compound & symmetry & case & method & remark & maximum host-atom displacement [angstrom] \\
\hline
LiVO2 & I41/amd & neutral Li interstitial, 32-atom cell & DFT-r2SCAN & - & 0.479 \\
La2ZnGe & Fm-3m & neutral H interstitial, 32-atom cell & DFT-r2SCAN & - & 0.365 \\
Ag8CuIn3 & P3m1 & neutral Ag vacancy (site 6 of 8), 48-atom cell & DFT-r2SCAN & doubtful: the cells may differ in a second way, such as a distortion that only some of them made, so their differences needn't come from the stated change & 0.597 \\
trigonal Cd2Zn6S5Se3 & P3m1 & neutral Zn interstitial (Zn_i), supercell of 48 atoms & DFT-r2SCAN & doubtful: the cells may differ in a second way, such as a distortion that only some of them made, so their differences needn't come from the stated change & 1.360 \\
HCrO2 & Cc & neutral O interstitial, 32-atom cell & DFT-r2SCAN & - & 0.747 \\
orthorhombic SrGe2 & Pnma & neutral interstitial Ar atom (Ar_i), supercell of 24 atoms & DFT-PBEsol & - & 1.866 \\
trigonal CdHg2Zn3S6 & P3m1 & neutral Cd interstitial (Cd_i), supercell of 48 atoms & DFT-r2SCAN & - & 2.811 \\
monoclinic Zr2Sn3Se10 & C2/m & neutral interstitial H atom (H_i), supercell of 30 atoms & r²SCAN+D3(BJ) & - & 0.335 \\
K2PtCl6-type K2RuBr6 & - & neutral K interstitial (K_i), supercell of 36 atoms & DFT-r2SCAN & - & 0.104 \\
rhombohedral ordered ScP0.5As0.5 & R-3m & neutral interstitial Li atom (Li_i), supercell of 28 atoms & DFT-r2SCAN & - & 0.184 \\
trigonal CdHg2Te3 & P3m1 & neutral interstitial Li atom (Li_i), supercell of 36 atoms & DFT-r2SCAN & - & 0.451 \\
trigonal SrCu2GeS4 & P3_221 & neutral S interstitial (S_i), supercell of 24 atoms & DFT-r2SCAN & - & 0.390 \\
trigonal KLiMnCl6 & P312 & neutral interstitial O atom (O_i), supercell of 27 atoms & DFT-r2SCAN & - & 0.073 \\
InAlSe2 & Cc & neutral Ar interstitial, 32-atom cell & DFT-PBEsol & - & 2.497 \\
NaBiHf2O6 & Imm2 & neutral Na interstitial, 30-atom cell & DFT-r2SCAN & - & 1.069 \\
tetragonal La2Zn4InGa3 & P-4m2 & neutral Zn interstitial (Zn_i), supercell of 30 atoms & DFT-r2SCAN & - & 1.115 \\
Ta2MoAlN2 & P4/nmm & neutral C interstitial, 48-atom cell & DFT-r2SCAN & - & 0.310 \\
monoclinic ordered Sn0.5Ge0.25Si0.25 & Cm & neutral interstitial O atom (O_i), supercell of 24 atoms & DFT-PBEsol & - & 0.656 \\
monoclinic LaScNiS3 & P2_1/m & neutral S vacancy (V_S) (6-fold site), supercell of 24 atoms & DFT-r2SCAN & - & 0.550 \\
GaAl3As4 & Cm & neutral As interstitial, 32-atom cell & DFT-r2SCAN & - & 0.907 \\
LaRhAl5 & P4/mmm & neutral H interstitial, 28-atom cell & DFT-r2SCAN & - & 0.275 \\
orthorhombic BaCaZnS3 & Cmcm & neutral S vacancy (V_S) (5-fold site), supercell of 36 atoms & DFT-r2SCAN & - & 0.539 \\
triclinic Sr3NiAg & P-1 & neutral Ag interstitial (Ag_i), supercell of 30 atoms & DFT-r2SCAN & - & 0.121 \\
tetragonal Ti3MoCo2Cu2 & P4mm & neutral Co vacancy (V_Co), supercell of 32 atoms & DFT-PBEsol & - & 0.089 \\
trigonal CsKSeF6 & P312 & neutral K interstitial (K_i), supercell of 27 atoms & DFT-r2SCAN & - & 0.500 \\
orthorhombic YTiNO2 & I2_12_12_1 & neutral O interstitial (O_i), supercell of 40 atoms & DFT-r2SCAN & - & 0.417 \\
trigonal Zr6CoSi2 & P31m & neutral interstitial O atom (O_i), supercell of 27 atoms & DFT-r2SCAN & - & 0.242 \\
monoclinic CaTa2O6 & C2/m & neutral O interstitial (O_i), supercell of 36 atoms & DFT-r2SCAN & - & 0.588 \\
tetragonal CrRu2Zn & P4/mmm & neutral interstitial O atom (O_i), supercell of 32 atoms & DFT-r2SCAN & - & 0.304 \\
tetragonal Ba8Sb5Te & I-4 & neutral interstitial N atom (N_i), supercell of 28 atoms & DFT-r2SCAN & - & 0.397 \\
monoclinic HfPt3S2Se6 & Cm & neutral Hf interstitial (Hf_i), supercell of 24 atoms & r²SCAN+D3(BJ) & - & 2.634 \\
orthorhombic Ga6PAs3Sb2 & C222 & neutral interstitial O atom (O_i), supercell of 24 atoms & DFT-r2SCAN & - & 0.559 \\